Simulation summary

Within DD-PBE0, hydrogen interstitial (H_i) in amorphous SnO2 (18 sampled sites that can trap electrons, Fermi level at the conduction band minimum) (remark: a learned potential made the glass; not checked against measurements) is found to have a share of sites most stable in charge state +1 of 100 %.
F at the Σ11 (332)[1-10] symmetric tilt grain boundary in fcc Cu (substituting for Cu, 0.83 solute atoms per nm²) was studied in r2SCAN, where its smallest distance between an fluorine atom and any copper atom equals 2.11 Å, its Q_Bader of solute F equals -0.76 e and its GB expansion along the plane normal, referenced to the clean GB equals -0.01 Å.
Within rev-vdW-DF2, the band of the C-O stretch of CO bonded to W (the higher in wavenumber of 2 such; one mode per cell) at the reacting site before the step W(CO)5* → W(CO)4* + CO* (earlier: W(CO)6 dissociates at its bond to CO) on clean Ru(0001) (1.0 nm² cell) (remark: not checked against measurements) is found to have a per-cell infrared absorption intensity for light polarized normal to the surface of 660 km/mol.
Interstitial lithium in iridium monosilicide [#62] was studied in optB86b-vdW on r²SCAN geometries (remark: not checked against measurements), where its E_sol(Li) vs. bulk Li equals 0.39 eV.
Within binary-encounter-Bethe (BEB) theory on G0W0 levels//ωB97X-D3(BJ), gaseous Si(NSi2H6) (name: (disilylamido)silicon) (remark: not checked against measurements) is found to have an electron-impact ionisation rate coefficient for Maxwellian electrons at kT = 2 eV of 1e-15 m³/s, an electron-impact ionisation rate coefficient for Maxwellian electrons at kT = 3 eV of 5.5e-15 m³/s, an electron-impact ionisation rate coefficient for Maxwellian electrons at kT = 5 eV of 2.8e-14 m³/s and an electron-impact ionisation rate coefficient for Maxwellian electrons at kT = 10 eV of 1.2e-13 m³/s.
Within a mean-field microkinetic model on r²SCAN+rVV10//rev-vdW-DF2 (worse than guessing on published processes), thermal ALD of TiSi2 on Si-terminated C49-TiSi2(021) (axes a < c < b) from TiI4, then SiH3N(CH3)2 (doses: 10 Pa for 2 s then 100 Pa for 10 s, with 5 s purges) (remark: this model missed its lab check; some by-products' volatility is assumed; saturation is unsure, as dense layers rebuild the surface; no growth of TiSi2, with solid C favoured; that may be false, as this functional puts deposition too far uphill) is found to have a net GPC (Si, 200 °C) of 0.00 atoms/nm², a net GPC (Ti, 200 °C) of 0.00 atoms/nm², a net GPC (Si, 300 °C) of 0.11 atoms/nm² and a net GPC (Ti, 300 °C) of 0.054 atoms/nm².
The reaction Si-O + NH3 → Si-NH2 + H-O of one molecule with one Si-O bond in vitreous Hf2Si2O5N2 (at one 1.59 Å bond picked as typical, with the attacked Si bonded to 4 O, and the leaving O to 1 Si and 1 Hf at an angle of 129° to the bond) was studied in r²SCAN+rVV10 (remark: a learned potential made the glass; other bonds change too), where its zero-point correction ΔE_ZPE for the intact molecule adjacent to the bond before reaction (vs. isolated molecule and pristine glass) equals 0.21 eV and its ZPVE contribution to the reaction energy ΔEr (w.r.t. the gas-phase reactant and guest-free glass) equals 0.15 eV.
one Cs atom on free-standing monolayer 1H-WS2 with two neighbouring S vacancies in the upper face was studied in rev-vdW-DF2 on r²SCAN+rVV10 geometries (remark: the same calculation in r2SCAN+rVV10 missed its lab check), where its binding strength at the deepest site, measured from the isolated atom (positive if bound) equals 2.66 eV, its penetration transition-state energy vs. free atom equals 10.36 eV, its energy of the lowest-energy site referenced to the adatom on the pristine sheet equals -1.28 eV and its saddle-point energy for permeation through the sheet, relative to an adatom on the pristine sheet equals 11.74 eV.
Within PBEsol ΔSCF on r²SCAN+rVV10 geometries, an F atom (bonded to 3 Zn of the surface) of reacted F2 (split into 2 × F (on Zn)) on fluorinated ZnO(10-10) surface of wurtzite, 11.9 F per nm² (coverage 0.75 per nm²) (remark: not checked against measurements; the surface is metastable, as it has a lower form; other products may be lower) is found to have a F 1s core-level shift with respect to F bound to another F in gaseous F2 of -5.12 eV.
Within r²SCAN on HSE06 geometries, As on Ge's site next to As on Ge's site in rutile GeO2 [P42/mnm] (charge +1, spin 1/2, about C2v symmetry, nucleus: O with 2 As at 1.81 to 2.01 Å and 1 Ge at 1.95 Å, 2.01 Å from the atom with the most spin, mean of 2 alike) (remark: this charge is never the stable one) is found to have a ¹⁷O quadrupole coupling constant of 9.05 MHz and a spin density integrated over the atom's Voronoi cell of 0.084 electrons.
NH3* + O* → NH2* + OH* on Mo/Si-terminated tetragonal MoSi2(110) was studied in harmonic transition-state theory on rev-vdW-DF2 (remark: this method missed its lab check on barriers), where its log10 of the forward reaction rate per site in s⁻¹ at unit coverages and 200 °C equals 2.0, its log10 of the forward reaction rate per site in s⁻¹ at unit coverages and 300 °C equals 3.7, its log10 of the forward reaction rate per site in s⁻¹ at unit coverages and 400 °C equals 4.8 and its log₁₀(k_−1/s⁻¹), reverse step, per site with θ = 1 for each reacting adsorbate, T = 300 °C equals 9.0.
arsenic on Si sites in the tetragonal WSi2(110) / Ta-terminated WC-type TaN(0001) coincidence interface (substituting for Si 3.4 Å from the interface plane, one solute atom per 0.71 nm², matched at 4:9 surface cells, rotated by 0.2°, TaN strained by 3.1% and 2.3%) was studied in r2SCAN (remark: not checked against measurements; an idealized interface, with no sites tried inside the TaN), where its energy change on moving the solute from a substitutional site in bulk WSi2 to the segregation site equals -0.23 eV.
Within r2SCAN, substitutional hafnium on the silicon site complexed with interstitial copper in α-quartz silica [#154] (in its lowest form at each charge) (remark: not checked against measurements) is found to have a relaxation volume (charge state +1, electron reservoir at the VBM) of 26.9 Å^3, a relaxation volume for q = +1, EF at the CBM of 41.8 Å^3, a rate of change of the formation energy with equibiaxial tensile strain in (001), charge +1, Fermi level at the top of the valence band of -121 meV/%, a minimum ∂E_form/∂ε over orientations, uniaxial tension along [100] with lateral relaxation, charge state +1, Fermi level at Ev of -80 meV/% and a max. dE_f/dε over orientations (uniaxial stress ∥ [100], tensile ε > 0, q = +1, EF = E_VBM) of 10 meV/%.
A Ga atom (bonded to 4 O at 1.83 to 1.90 Å) in amorphous 1:2:1 indium-gallium-zinc oxide (defect-free, quenched sample 8) was studied in r2SCAN (remark: such values missed their lab check; a learned potential made the glass; the sign means little, as η is near 1), where its gallium-71 quadrupolar coupling C_Q equals -18.3 MHz and its EFG asymmetry parameter η equals 0.90.
The etch step (*Ge)GeF3 → *GeF + GeF2(g) (GeF2 leaving; once the site has reacted with 2 HF) on Ge(111) with a monolayer of H (one on each outermost Ge atom) (1.25 nm² cell) was studied in RPBE//r²SCAN+rVV10 (remark: r2SCAN+rVV10 missed its lab check on desorption; may include the relief of strain in an etched pit), where its reaction energy to separated products equals 0.13 eV.
Within BEEF-vdW on rev-vdW-DF2 geometries, an ordered monolayer of C6H6O (R-OH → RO* + H*, R = phenyl, H* on a surface anion) on uncoated GaN(10-10) substrate (3.04 molecules per nm², 1 per cell) (remark: not checked against measurements) is found to have an energy change per molecule on reaction of the gas with the uncoated surface (negative if energy is released) of -2.77 eV.